Calculated properties

diffusion of Ti along the (11-23)[1-100] symmetric tilt GB in hcp Ru; RPBE (remark: the same calculation in r2SCAN missed its lab check); migration barrier of the pair of substitutional Ti and a vacancy on Ru sites (along [1-100]) 1.26 eV; migration barrier of the pair of substitutional Ti and a vacancy on Ru sites (along [11-2-2]) 1.55 eV; migration barrier of the Ti interstitial or interstitialcy (along [1-100]) 0.83 eV